We ran DD-PBE0 on one N atom replacing one O atom in a-InGaZnO4 (at an O site originally bonded to In at 2.05 Å, In at 2.06 Å, In at 2.12 Å) (remark: a learned potential made the glass; not checked against measurements, and a related check on crystals missed; a single hole may be bound too weakly; one site in one model; includes a lasting rearrangement of the glass) and found that its (+/0) level's depth below the conduction band minimum is 1.60 eV and its (+/0) level relative to the valence band maximum is 1.75 eV.